Compound & Symmetry & Method & Shear modulus G [GPa] & E [GPa] & experiment \\
\hline
CaGa2S4 & Cccm & r2SCAN+rVV10 & 29 & 71 & - \\
ZnIn2SnP4 & #82 & r2SCAN+rVV10 & 38 & 98 & - \\
Nb2CP & P63/mmc & r²SCAN & 147 & 365 & - \\
RbMg(CO3)F & #189 & r²SCAN & 31 & 82 & - \\
hexagonal lanthanum oxysulfide & - & r²SCAN & 53 & 135 & - \\
Zn3Ta2O8 & C2/c & GGA-PBEsol & 43 & 117 & - \\
Co7Ga3 & C2/m & r²SCAN & 89 & 231 & - \\
HoVO3 & #62 & r2SCAN+U & 91 & 238 & - \\
Th3In2C & #65 & r²SCAN & 41 & 104 & - \\
monoclinic lanthanum tantalate & - & r²SCAN & 60 & 157 & - \\
Ba2LaMn3O7 & #47 & r²SCAN & 70 & 176 & - \\
antiperovskite Sr3PbO & #221 & r²SCAN & 39 & 91 & - \\
ZrNbO4F & #17 & r²SCAN & 68 & 178 & - \\
antifluorite potassium sulfide & - & r²SCAN & 9.8 & 25.3 & - \\
GdI2Br & C2/m & r²SCAN & 3 & 9 & - \\
Mn5Al & #65 & r²SCAN & 64 & 149 & - \\
Mg2HgN2 & #139 & r²SCAN & 58 & 148 & - \\
MgZn4Te5 & P3m1 & r2SCAN+rVV10 & 21 & 55 & - \\
TlPb2Se3 & #164 & r2SCAN+rVV10 & 16 & 43 & - \\
lanthanum yttrium oxide & #156 & r²SCAN & 37 & 102 & - \\
Ba2GdCu3O6 & #123 & r2SCAN+U & 46 & 122 & - \\
spinel nickel germanate & - & r²SCAN & 89 & 233 & - \\
LaNiO2(O2) & #2 & r2SCAN+U & 45 & 119 & - \\
ZrCo2Si2 & I4/mmm & GGA-PBEsol & 119 & 299 & - \\
wurtzite AlN & P63mc & r²SCAN & 133 & 329 & shear modulus 127 GPa (typical polycrystalline ceramic, density 3.23 g/cm3), Young's modulus 320 GPa (ceramic, 170 W/m/K grade substrate) \\
Ca2CuAl2 & Immm & r²SCAN & 34 & 83 & - \\
Cs2HfTe3O12 & #166 & r²SCAN & 88 & 213 & - \\
In2SbTe & #123 & r2SCAN+rVV10 & 29 & 75 & - \\
Sc8CN3 & #166 & r²SCAN & 61 & 153 & - \\
GeVO2 & #166 & r²SCAN & 64 & 166 & - \\
CaBi2Te4 & #166 & r²SCAN & 14 & 34 & - \\
Zr7N8 & #12 & r2SCAN+rVV10 & 161 & 395 & - \\